Within PBEsol, Cs2PdI6 (Fm-3m) (+2% uniaxial strain along [110]) is found to have a volume of 39.0 Å³ per atom.

HfTaNiSi₂ (hafnium tantalum nickel silicide) (I4̄m2) was studied in PBEsol, where its volume equals 15.5 Å³ per atom.